| formula | space group | functional | calculated band gap [eV] |
|---|---|---|---|
| Pa₂O₂Cl₅ | No. 65 | HSE06 | 0.62 |
| C2H3CuO2 | P21/m | HSE06 | 2.78 |
| Li2LaYSe4 | P2/m | HSE06 | 2.38 |
| Ca₂SiS₄ | No. 4 | r²SCAN | 3.28 |
| PtZn₄ | No. 87 | r²SCAN | 0.00 |
| Li2SrCaBi2 | P-3m1 | HSE06 | 0.77 |
| La₂FeCoGe₂C | No. 8 | r²SCAN | 0.00 |
| C₂₀H₁₃N₃S | No. 2 | HSE06 | 3.17 |
| Rb5TlF6 | C2/m | HSE06 | 6.14 |
| TlHg₂PdBr₈ | No. 2 | HSE06 | 0.68 |
| SrCd₂ZnF₈ | No. 2 | r²SCAN | 4.25 |
| CsEuZnSe₃ | No. 63 | HSE06 | 0.46 |
| SrBiCoRuO₆ | No. 7 | r2SCAN+U | 1.06 |
| Ca₃BiP | No. 15 | HSE06 | 1.42 |
| PbSiSe₃ | No. 12 | HSE06 | 2.20 |
| HfRhAs | Pnma | HSE06 | 0.00 |